Computed values

1. the gas-phase reaction WEt6 + NH3 → WEt5(NH2) + C2H6: ωB97M-V//PBE0-D3(BJ) (remark: not checked against measurements; the barrier from the reactants' complex may be much higher) activation enthalpy at 298 K (one step, from separated reactants) 72.5 kJ/mol, Gibbs energy of activation at 298 K and 1 bar (one step, from separated reactants) 119 kJ/mol, Gibbs energy of activation at 500 K and 1 bar (one step, from separated reactants) 150 kJ/mol, Gibbs energy of activation at 700 K and 1 bar (one step, from separated reactants) 180 kJ/mol
2. nickel monoaluminide (Pm3̄m, no. 221), vacancy-mediated Cu diffusion, on the Al sublattice, in a pair with one Al vacancy: optB86b-vdW on r²SCAN geometries (remark: not checked against measurements) solute-vacancy binding energy (positive if they attract) 0.08 eV
3. gaseous ZrCl3(Me-amd), name: trichloro(N,N'-dimethylacetamidinato)zirconium: ωB97M-V without VV10//ωB97X-D3(BJ) dipole moment 6.99 D
4. gaseous LaH3, name: lanthanum trihydride: ωB97X-D3(BJ) La-H distance (center to ligand) 2.128 Å, H-La-H angle 113 degrees
5. layered hexagonal (held flat) AlN with Lu on 50% of the cation sites, stress-free, one quasi-random Al24Lu24N48 cell: LDA (remark: not checked against measurements) lattice constant a 3.554 Å, lattice constant c 4.485 Å
6. cassiterite (tin(IV) oxide), substitutional vanadium impurity at the Sn site, q = +1: PBEsol on-site force constant of V (softest direction) 14.8 eV/Å², on-site force constant of V (intermediate direction) 14.8 eV/Å², on-site force constant of V (stiffest direction) 24.7 eV/Å²
7. Fe-doped tetragonal (P42/nmc) ZrO₂ with Fe on 6.25% of cation sites and compensating vacancies on 1.56% of O sites, zero external stress, random alloy modelled by one Zr₃₀Fe₂O₆₃ SQS: r²SCAN+rVV10 (remark: the cell is held, and may deform if free) mean Born effective charge of Fe 3.56 e, mean Born effective charge of Zr 5.43 e, mean Born effective charge of O -2.70 e
8. Heusler Cu₂ZrAl (Fm3̄m, no. 225), (001)-oriented single crystal, current in the (001) plane at 90° to [110], completely diffuse boundary scattering at the surfaces: r²SCAN + a Boltzmann size-effect model (remark: not checked against measurements; its bulk resistivity comes from a calculation that missed its lab check) square-wire resistivity at 295 K (5 nm wide) 43.2 μΩ cm, square-wire resistivity at 295 K (10 nm wide) 29.2 μΩ cm, square-wire resistivity at 295 K (20 nm wide) 22.5 μΩ cm
9. H₂O₂ adsorbed on Si-CH₃-terminated a-SiO₂ (4.1 Si-CH₃ nm⁻²), associative (non-dissociative) adsorption at 0.69 nm⁻²: ωB97M-V//r²SCAN+rVV10 (remark: not checked against measurements; one small patch, and a learned potential made the glass; at best metastable, as a reacted form is lower in r2SCAN+rVV10) adsorption energy (negative if bound) -0.54 eV
10. polar orthorhombic (Pca21) ZrO2 with Ga on 3.12% of the cation sites and Ta on 3.12% of the cation sites, stress-free, one quasi-random Zr30GaTaO64 cell, uniform polarization reversal with the polar and spacer layers swapping roles: LDA (remark: not checked against measurements) energy of the reversed state relative to the start, with the dopants left in place -1.1 meV per formula unit, spontaneous polarization (half the charge switched along c) 54.3 μC/cm²
11. elemental ruthenium (P6₃/mmc, no. 194), substitutional Ge on the Ru site at the maximum of the generalized stacking fault energy (GSFE) curve for 1/3[1̄21̄0] slip on the (101̄0) plane: r²SCAN Bader charge of Ge (on the site nearest the fault plane) 0.18 e, distance from Ge to its nearest atom (on the site nearest the fault plane) 2.522 Å, Bader charge of Ge (far from the fault) 0.18 e, distance from Ge to its nearest atom (far from the fault) 2.663 Å, relaxation volume (far from the fault) 1.0 Å³
12. amorphous InGaZnO_x (In/Ga/Zn molar ratio 2/1/1), Zn atom (bonded to 4 O at 1.95 to 2.09 Å), quenched structure 2, no defects: HSE06 on r²SCAN geometries (remark: such values missed their lab check; a learned potential made the glass) quadrupole coupling C_Q of ⁶⁷Zn 53.2 MHz
13. amorphous InGaZnO_x (In/Ga/Zn molar ratio 5/1/6), Zn atom (bonded to 5 O; 3.90 Å from the defect) at an O vacancy holding one H (charge -1; as H on metal; the missing O was bonded to 1 In, 1 Ga and 1 Zn; nearest metals Ga at 1.6 Å, In at 2.2 Å, Zn at 2.9 Å, In at 3.3 Å and In at 3.5 Å): LAK on r²SCAN geometries (remark: such values missed their lab check; a learned potential made the glass; it may ionize in a larger cell; metals trap two of the electrons, and in HSE06 such forms are almost never as stable as charge +1) quadrupole coupling C_Q of ⁶⁷Zn -13.2 MHz
14. interstitial O in amorphous In-Ga-Zn oxide (In:Ga:Zn = 1:1:2), at a site where it rests at charge 0 as a peroxide ion, with O bonded to Zn at 2.01 Å, In at 2.17 Å, and O bonded to Zn at 1.97 Å, In at 2.29 Å, Fermi level at the conduction band minimum, against ½O2: r²SCAN (remark: a learned potential made the glass; not checked against measurements, and a related check on crystals missed; one site in one model) formation energy (charge 0) 0.38 eV
15. diamond cubic Si (Fd-3m), Pt on Si's site next to interstitial H, net spin 1 μB at charge 0 and 0 μB at charge -1: DD-r²SCAN (remark: the spin is unsure; such barriers missed their lab check, and real ones can be far lower) Marcus capture barrier (hole capture at charge -1) 0.61 eV
16. clean hexagonal La₂O₃(0001), C atom (in C3H9Si; bonded to 3 H and Si; one of 2 alike) of the adsorbed product of the step SiMe3(NMe2) → SiMe3* + NMe2*, coverage = 0.83/nm2: r²SCAN ΔSCF on r²SCAN+rVV10 geometries (remark: its lab check passed, but had no case like this; the product may have lower forms; a little less sure, as it converged slowly) core-level C 1s binding energy (from the vacuum level of the adsorbate-free surface, calibrated to one measured line) 288.91 eV
17. LaF₃(0001), reaction LaBr2* + F* + SiBr4(g) → LaBr3* + SiFBr3(g) at a top La atom (originally bonded to 9 F), 1.33 nm² surface cell: r²SCAN+rVV10 (remark: not checked against measurements) reaction energy of the ligand's uptake -0.72 eV
18. rutile germanium(IV) oxide, interstitial F atom, at the lowest point of the migration energy curve: PBEsol (remark: a rival form or path lies close; not checked against measurements) lowest principal value of the elastic dipole (positive if it expands the crystal) (charge -1, Fermi level at the valence band top) 6.0 eV, middle principal value of the elastic dipole (positive if it expands the crystal) (charge -1, Fermi level at the valence band top) 9.6 eV, highest principal value of the elastic dipole (positive if it expands the crystal) (charge -1, Fermi level at the valence band top) 13.0 eV
19. gaseous Si(OMe)3(OAc), name: (acetato)trimethoxysilane: ωB97M-V//ωB97X-D3(BJ) (remark: the ion is at best metastable) C 2p share of the extra electron's orbital in the relaxed anion 48 %, O 2p share of the extra electron's orbital in the relaxed anion 28 %, C 2s share of the extra electron's orbital in the relaxed anion 7 %, H 1s share of the extra electron's orbital in the relaxed anion 7 %, Si 3p share of the extra electron's orbital in the relaxed anion 4 %, share of the extra electron's orbital in the relaxed anion that lies outside the free atoms' occupied shells 5 %
20. polar orthorhombic (Pca21) ZrO2 with Mg on 3.12% of the cation sites and compensating vacancies on 1.56% of the O sites, (111) film at -2% biaxial strain, one quasi-random Zr31MgO63 cell, uniform polarization reversal with oxygen crossing the cation planes, through Pbcm: HSE06 on r²SCAN+rVV10 geometries (remark: not checked against measurements) switching barrier 141.7 meV per formula unit
21. amorphous Si₂N₂O surface terminated with 1.7 NH₂, 3.4 OH and 3.4 NH groups per nm², reaction N-H* + SiHCl3 → N-SiHCl2* + HCl, 1.18 nm² supercell: r²SCAN+rVV10 (remark: this method missed its lab check on barriers; its edge-sharing tetrahedra may be unusually reactive; one patch of a glass that a learned potential made; the slab has a lower form) transition-state energy (relative to the separated reactants) -0.03 eV
22. Si0.5Ge0.5(100)-(2×1), with one H on each dimer atom, band of the Si-H stretch of SiH bonded to Ge and two Si (mixed with the Si-H stretch of SiH bonded to two Ge and Si; one mode per cell), 1.2 nm² cell: PBEsol (remark: not checked against measurements; one random arrangement of the alloy; rough, from few k-points) infrared intensity (per cell, summed over both in-plane directions) 35 km/mol
23. diamond-cubic Ge (Fd-3m), vacancy of Ge next to a vacancy of Ge, at the measured lattice, charge -3, spin 1/2, about C1 symmetry, nucleus: Ge with 3 Ge at 2.48 to 2.52 Å, 3.29 Å from the atom with the most spin: PBEsol on HSE06 geometries (remark: probably depends on the cell's size; sensitive to the k-mesh) net spin on the atom (in its Voronoi cell) 0.050 electrons
24. beta-trisilicon tetranitride, substitutional Nb impurity at the Si site, ground-state structure at each charge state q: DD-r²SCAN (remark: the supercell may bias an open shell's anisotropy; not checked against measurements) slope of the formation energy with tensile biaxial strain in the (001) plane (charge -1, Fermi level at the valence band top) -250 meV/%, slope of the formation energy with tensile strain under uniaxial stress along [100] (charge -1, Fermi level at the valence band top, minimum over orientations) -172 meV/%, slope of the formation energy with tensile strain under uniaxial stress along [100] (charge -1, Fermi level at the valence band top, maximum over orientations) -18 meV/%